Computed values

SrO (P63/mmc), started as wurtzite
functional: TM
E − E_rocksalt: 111.8 meV atom⁻¹